Calculated properties

Compound, Space group, Case, Functional, Remark, Volume [Å³/atom]
Y2LuLaO6, Pm, -, LDA, -, 13.4
VNb5, C2/m, -, r2SCAN+SOC, -, 17.3
PdTa, P4/nmm, -0.8% uniaxial strain parallel to [100], SCAN, -, 16.1
Mn2PrSiGe, Cmcm, -, PBEsol, "doubtful: the run may have ended in a false, metastable or unconverged electronic or spin state", 16.0
L1₁-ordered CuPt, -, pressurized to 6 GPa, HSE06, -, 13.3
Al2Mg2S2Se3, P-3m1, -1.5% uniaxial strain parallel to [1-100], rVV10, -, 22.5
Ni10PtFe, C2/m, -, MACE-MPA-0 (machine-learned potential), -, 11.5
Ca2SrAs2, P-3m1, under biaxial strain of +2.4% in the (0001) plane, PBEsol, -, 30.0